DFT-PBEsol run on Cs3Rb2CuSb2 in R-3m, neutral Cs vacancy (next to 4 Cs, 3 Cu, 4 Rb and 3 Sb), 32-atom cell, from the pure elements (remark: doubtful) finished: formation energy E_f = 1.0 eV
SCAN run on Rb2PbO3 in Pnma (remark: doubtful: it includes the strain energy of another functional's geometry) finished: formation energy from the elements = -1.4 eV atom⁻¹
HSE12s run on monoclinic WCr5(100) surface in C2/m, 8.6 Å thick finished: electronic density of states near the Fermi level (within about 0.2 eV) = 0.557 states/eV per atom
CAM-B3LYP run on Ga2Al3PAs4 in R3m, neutral As vacancy (site 4 of 4), 70-atom cell (remark: doubtful) finished: theoretical maximum gap around the Fermi energy = 2.983 eV
vdW-DF3-opt2 run on tetragonal La4AgAl(110) surface in P4/mmm, 10.9 Å thick (remark: doubtful: it includes the strain energy of another functional's geometry) finished: specific surface energy = 0.9 J m⁻²
DFT-r2SCAN run on tetragonal AgCuIn2Te4(100) surface in I-42m, 15.8 Å thick finished: conduction band minimum below the vacuum level = 4.9 eV
PBEsol+DMFT run on NbNiSi2 in P4/nmm finished: largest lasting magnetic moment of any d shell in the paramagnetic regime = 0.146 μ_B, largest instantaneous d-shell moment m_inst = 1.719 μ_B, quasiparticle mass enhancement 1/Z = 1.304
SevenNet-l3i5 (machine-learned potential) run on Hf3Pd4 in R-3, neutral O interstitial, 28-atom cell, Hf-rich finished: formation energy E_f = -1.7 eV
DFT-HSE06 run on stannite copper cadmium germanium selenide, substitutional bismuth impurity at the selenium site (Bi(Se)), 1/16 substitution finished: theoretical energy of the lowest unoccupied state relative to the highest occupied state = 0.000 eV
HSEsol run on orthorhombic Ta4N3 in Fmmm finished: electronic density of states near the Fermi level (within about 0.4 eV) = 0.255 states/eV per atom
DFT-r2SCAN run on L12 TaRh3(111) surface in Pm-3m, 8.9 Å thick finished: specific surface energy = 2.6 J m⁻²
DFT-HSE06 run on CaV2O6 in C2/m finished: theoretical maximum gap around the Fermi energy = 4.592 eV, theoretical energy of the lowest unoccupied state relative to the highest occupied state = 4.592 eV